DFT results

## Mo3V5(110) surface (P4/mmm), 10.7 Å film
r2SCAN+rVV10 results
work function: 4.82 eV